{"formula": "HfNiGa2", "sg": "Cmcm", "xc": "DFT (PBEsol)", "elastic Debye temperature [K]": 363.5}